First-principles data

Formula	Case	Method	Remark	EB for F relative to F_i 4.9 Å into GaN (EF at GaN VBM, EB > 0 bound) [eV]
Ga dangling bond with three N back-bonds plus an added F atom near the interface between SiO2 and the polar faces of GaN	0.7 Å inside GaN from interface 1, SiO2/GaN on the (0001) Ga face	r²SCAN	one site in one model; the site was built around H, so may be tight; a lower structure may be missing; not checked against measurements	3.44